First-principles data

## Mn6Fe6Co2Ni (Cm)
PBEsol results
average DOS within approximately ±0.4 eV of the Fermi level: 1.494 states/eV per atom
mixing energy relative to Mn2Fe2Ni and Mn2Fe2Co in the R3m structure: 3.235 meV per atom

## Sc4ZnS2 (No. 63)
r2SCAN results
average DOS within approximately ±0.4 eV of the Fermi level: 0.611 states/eV per atom

## IrCoPtAl (No. 99)
r2SCAN results
mean atomic volume: 13.6 Å³ per atom

## ScRuIn, (10-10) film, ca. 11 Å thick, in the ordered crystal's own setting
HSE03 results
work function φ: 4.19 eV

## Hf2Pt9Pd (No. 123)
r2SCAN results
a-axis lattice constant: 3.979 angstrom
unit-cell edge length c: 11.97 angstrom

## Sc6WSb2 (No. 157), point defect Zr_Sc (11-fold site), 1 of 18 replaced
vdW-DF-cx results
remark: doubtful: it includes the strain energy of another functional's geometry
energy of substitution: 0.33 eV

## orthorhombic BaSi2 (No. 62), point defect Ti_Si (site 2 of 3), 1 of 16 replaced
EV93 results
calculated HOMO-LUMO gap: 0.081 eV

## Pt4SnGe3Se4 (No. 1)
PET-OMat-S (machine-learned potential) results
polycrystalline shear modulus in the Voigt-Reuss-Hill approximation: 57.09 GPa
polycrystalline Young's modulus (Hill): 145.9 GPa
highest Γ-point phonon frequency of the simulation cell: 229.5 cm⁻¹
mixing energy relative to PtSnSe and PtGeSe in the Pca21 structure: 14.82 meV per atom
Poisson's ratio (Hill): 0.278
v_L (polycrystal): 4.286 km s⁻¹

## LaAg4Zn (No. 216), point defect Sr_La, 1 of 4 replaced
HSE06 results
energy of substitution: 0.41 eV

## MgZn7S7Te (No. 1), point defect Sb_Zn (site 3 of 7), 1 of 14 replaced
PBEsol results
energy of substitution: 2.92 eV

## 1T-HfS2 (P-3m1), sheet, 1 layer
MS2 results
ionization potential: 6.67 eV

## Nb4AlGeC2(11-20) slab (No. 187), film thickness 4.7 Å
rev-vdW-DF2 results
remark: doubtful: it includes the strain energy of another functional's geometry
γ_surf: 2.58 J/m2

## Sc2PdAg(110) slab (No. 123), film thickness 9.4 Å
r²SCAN+D3(BJ)-ATM results
average DOS within approximately ±0.2 eV of the Fermi level: 0.818 states/eV per atom

## GaAlSeS (No. 156), sheet, number of layers: 1
HSE06+D3 results
average distance from each atom to its closest neighbor: 2.386 angstrom
vertical height h between the lowest and highest atoms: 4.686 angstrom
a-axis lattice constant: 3.665 angstrom

## TiCoSi4(11-20) slab (No. 166), film thickness 5.4 Å
r2SCAN results
work function φ: 4.53 eV

## Ag2SiSe3(100) slab (No. 36), film thickness 12.0 Å
LAK results
ionization potential: 5.63 eV

## TaWMo3N5 (No. 156), neutral point defect Ta_W, 40-atom supercell
OFR2 results
average DOS within approximately ±0.4 eV of the Fermi level: 0.457 states/eV per atom

## InGa3Al4P8 (No. 160), neutral point defect V_P (site 8 of 8), 48-atom supercell
r²SCAN+rVV10 results
remark: doubtful
net magnetic moment of the simulation cell (spin only): 1 Bohr magnetons

## SrCuTeO6 (No. 149), neutral point defect O_i, 27-atom supercell
HISS results
net magnetic moment of the simulation cell (spin only): 3 Bohr magnetons
largest on-site spin moment: 1.151 Bohr magnetons

## TaPd3 (Pmmn), (001) surface, 14.5 Å film
r2SCAN results
average distance from each atom to its closest neighbor: 2.704 angstrom
slab thickness between the outermost nuclei: 12.86 angstrom
shortest interatomic distance: 2.665 angstrom

## ZrNb2Fe9 (No. 166)
PBEsol results
average DOS within approximately ±0.4 eV of the Fermi level: 1.233 states/eV per atom
near-E_F spin polarization: -11.18 %
largest on-site spin moment: 1.525 Bohr magnetons

## Zr3Se2Te4 (No. 164), point defect As_Se, 1 of 8 replaced
r²SCAN+D3(BJ) results
energy of substitution: 1.80 eV

## Pt4Cu(110) slab (No. 87), film thickness 8.6 Å
HSE06 results
average DOS within approximately ±0.2 eV of the Fermi level: 0.598 states/eV per atom

## YSc2Te4 (C2/m), (001) surface, 19.2 Å film
HSE03 results
average DOS within approximately ±0.2 eV of the Fermi level: 0.440 states/eV per atom